With ωB97M-V//r2SCAN+rVV10, we obtain for the reaction HfCl4 → HfCl3* + Cl* (dissociative adsorption) on bare wurtzite ZnO(10-10) (1.34 nm² cell) (remark: r2SCAN+rVV10 missed its lab check on barriers) an activation barrier (from the adsorbed state) of 0.39 eV, a transition-state energy (relative to the separated reactants) of -3.83 eV and a reverse barrier of 0.14 eV.
With HISS, we obtain for an N vacancy near the interface of Al2O3 on Al0.25Ga0.75N(0001) (4.0 Å into the Al0.25Ga0.75N from interface 1, the Ga face, (0001), of Al0.25Ga0.75N against Al2O3, at a site bonded to 2 Al + 2 Ga) (remark: one site in one model; a metastable level in HSE06; the same calculation in HSE06 missed its lab check) a transition level above valence band of Al0.25Ga0.75N (+3/+2) of 1.04 eV and a transition level above valence band of Al0.25Ga0.75N (+2/+1) of 1.05 eV.
Calculations on the reaction Ni(dmap)* → Ni(CH3N(CH3)CH2C(CH3)O)* + H* on Si-terminated NiSi2(111) (dmap: 1-dimethylamino-2-propoxide) with harmonic transition-state theory on optB88-vdW//rev-vdW-DF2 (remark: the same calculation in rev-vdW-DF2 missed its lab check on barriers; the barrier may be too low, as DFT didn't follow the whole path) yield a log10 of the forward rate constant in s⁻¹ (200 °C) of -0.9, a log10 of the forward rate constant in s⁻¹ (300 °C) of 1.6, a log10 of the forward rate constant in s⁻¹ (400 °C) of 3.4 and a log10 of the backward rate constant in s⁻¹ (300 °C, per site at unit coverages) of 6.5.
With B2GP-PLYP-D3(BJ)//ωB97X-D3(BJ), we obtain for the reaction SiBrI₂(g) → SiBrI(g) + I(g) (remark: not checked against measurements) a bond dissociation energy at 0 K of 1.57 eV.
With RPBE + Boltzmann transport, we obtain for orthorhombic nickel monosilicide (space group #62) (remark: the same calculation in r2SCAN missed its lab check) a phonon-limited resistivity at 673 K (along a) of 23.6 μΩ cm, a phonon-limited resistivity at 673 K (along b) of 26.2 μΩ cm, a phonon-limited resistivity at 673 K (along c) of 26.4 μΩ cm and a phonon-limited resistivity at 673 K (averaged over directions) of 25.3 μΩ cm.
Calculations on the etch step (*O)3SiCl + HF(g) → (*O)3SiF + HCl(g) (HF replacing Cl) on α-cristobalite SiO₂(101) surface with a coverage of 4.9 Cl/nm² (1.63 nm² cell) with RPBE//r2SCAN+rVV10 (remark: r2SCAN+rVV10 missed its lab check on barriers) yield an activation barrier (from the adsorbed state) of 1.35 eV, a transition-state energy (relative to the separated reactants) of 1.41 eV, a reverse barrier (from the adsorbed products) of 1.86 eV and an overall barrier (largest rise from any state to a later one, desorption included) of 1.41 eV.
Calculations on cerium-doped HfO₂ in the polar Pca2_1 phase, Ce on 6.25% of cation sites ((111) film at -1% biaxial strain, one quasi-random Hf30Ce2O64 cell, uniform polarization reversal with the polar and spacer layers swapping roles) with r2SCAN+rVV10 (remark: not checked against measurements; another path to the same state is lower) yield a switching barrier of 80.4 meV per formula unit.
With DLPNO-CCSD(T)/CBS//B3LYP-D4 plus ωB97M-V/SMD solvation, we obtain for the aqueous cleavage of the B-O bond of [B(OH)F2-OSiH3]⁻ (a cluster model of borosilicate glass) by HF (3 further explicit waters, etchant at 1 mol/L, dissociative path) (remark: this method missed its lab check; rough, as its top isn't a saddle) a Gibbs energy barrier at 25 °C (largest rise from the reactants or any minimum reached first) of 75.2 kJ/mol and a log10 of the Eyring rate per bond in s⁻¹ (25 °C, 1 mol/L of etchant) of -0.4.
Calculations on a surface Ru atom (bonded to 6 Al and 4 Ru, and to S of the adsorbate; 0.1 Å above the adsorbate-free surface's top heavy atom) beside reacted BuSH (split into C4H9S (on Ru) and H (on Ru)) on pristine RuAl(110) (coverage 1.00 per nm²) with PBEsol ΔSCF on r2SCAN+rVV10 geometries (remark: its lab check passed, but had no case like this; its calibration, in a metal, may not carry over; other products may be lower) yield a core-level Ru 3d5/2 binding energy (from the Fermi level, calibrated to one measured line) of 278.98 eV.
With rev-vdW-DF2//r2SCAN+rVV10, we obtain for the reaction [C4H10N]H* + RuO4 → [C4H10N]ORuO2(OH)* at a full inhibitor layer of butylamine (bound by BuNH2 → C4H11N*; 1.7 per nm²) on amorphous Si₃N₄ with 4.3 NH₂ and 4.3 NH per 100 Å² of surface (1.16 nm² cell) (remark: not checked against measurements; its edge-sharing tetrahedra may be unusually reactive; its electronic state is in doubt; one patch of a glass that a learned potential made; the slab has a lower form) a transition-state energy (relative to the separated reactants) of -0.12 eV.
With transition-state theory on rev-vdW-DF2//r2SCAN+rVV10, we obtain for the reaction [C2H3O2]* + MoO2Cl2 → Cl* + [C2H3O2]MoO2Cl* at a full inhibitor layer of acetic acid (bound by AcOH → C2H3O2* + ½ H2; 6.8 per nm²), less one molecule per cell, on bare Co(0001) slab (1.47 nm² cell, gas at 10 Pa) (remark: not checked against measurements; a lower path may exist; from a constrained structure, not a true saddle; the top may be a constrained point on the way into the layer; with estimated vibrations) a log10 of the rate constant of the reaction from the adsorbed state in s⁻¹ (400 °C) of 8.1.
Calculations on gaseous AlH2(tBu) with PBE0-D3(BJ) yield a Al-H distance (centre to ligand) of 1.592 Å, a Al-C distance (centre to ligand) of 1.975 Å, an intrinsic atomic orbital charge on the central Al of 0.81 e and a Bader charge on the central Al of 2.23 e.